When the BiHg$_3$Cs (011) surface [Cmcm, No. 63] is calculated with r2SCAN+rVV10, the surface energy σ is 0.42 J/m^2.

We ran DFT (PBEsol) on the Al$_3$NiZr$_2$ (01$\bar{1}$5) surface [R$\bar{3}$m, No. 166] (spin polarization neglected) and found that its surface energy σ is 2.03 J/m^2.

We ran r2SCAN meta-GGA on the tetragonal γ-lithium aluminium oxide (210) surface and found that its surface energy σ is 1.66 J/m^2.

When the YSbTe (001) surface [Pnma, No. 62] is calculated with r2SCAN meta-GGA, the surface energy σ is 0.63 J/m^2.

We ran r2SCAN meta-GGA on the ScLaNaSbO$_6$ (010) surface [Pc, No. 7] and found that its surface energy σ is 1.35 J/m^2.

When the Cu$_5$Ni$_3$ (221) surface [Cmmm, No. 65] is calculated with r2SCAN meta-GGA, the surface energy σ is 1.79 J/m^2.

We ran r2SCAN+D4 on the AlZn (0001) surface [R$\bar{3}$m, No. 166] and found that its surface energy σ is 0.88 J/m^2.

We ran r2SCAN+D4 on the GeSiTe$_3$ (110) surface [P2$_1$/c, No. 14] and found that its surface energy σ is 0.18 J/m^2.

We ran r2SCAN meta-GGA on the TiHf$_3$O$_8$ (100) surface [I$\bar{4}$2m, No. 121] and found that its surface energy σ is 1.57 J/m^2.

When the Bi$_2$Sr$_5$O$_2$ (100) surface [P4/mmm, No. 123] is calculated with r2SCAN meta-GGA (remark: may be polar), the surface energy σ is 0.75 J/m^2.

We ran r2SCAN meta-GGA on the Rh$_2$CdS$_4$ (100) surface [Fd$\bar{3}$m, No. 227] (alternative termination) (remark: may be polar) and found that its surface energy σ is 1.05 J/m^2.

We ran r2SCAN meta-GGA on the BaH$_2$O (210) surface [P4/nmm, No. 129] and found that its surface energy σ is 0.44 J/m^2.